Simulation summary

c-diindium trioxide, tungsten-vacancy pair (W$_{In}$–V$_{In}$), charge +1, spin 1/2, on the In site with 6 O at a mean 2.18 Å and the In site with 6 O at a mean 2.19 Å, about C1 symmetry, nucleus: In with 6 O at 2.13 to 2.22 Å, 4.15 Å from the atom with the most spin by DD-PBE0 on HSE06 geometries (remark: this charge is never the stable one; the isotropic part lacks core polarization) => isotropic part of the ¹¹⁵In hyperfine interaction -17.8 MHz, b(¹¹⁵In) (A∥ = a + 2b) 0.76 MHz